DFT results

| formula | case | method | remark | harmonic wavenumber [cm-1] |
|---|---|---|---|---|
| α-cristobalite SiO2(101) with 4.9 single silanols per nm² | band of the Hf-O stretch of OH bonded to Hf (mixed with the bend of OH bonded to Hf; one mode per cell) at the reacting site after the step Hf-O-H* + SiMe3(NMe2) → Hf-O-SiMe3* + HNMe2 (earlier: HfCl4 binds at O-H and loses Cl as HCl, then H2O replaces the grafted group's Cl with OH, releasing HCl (three times)), 1.6 nm² cell | DFT (PBEsol) | such values missed their lab check in r2SCAN+rVV10; another conformer than in r2SCAN+rVV10; the product may have lower forms | 619 |